Within DFT (r2SCAN), tetragonal CoFe2Mn (110) (P4mm) (4.0 Å thick film) is found to have an electron work function of 4.27 eV.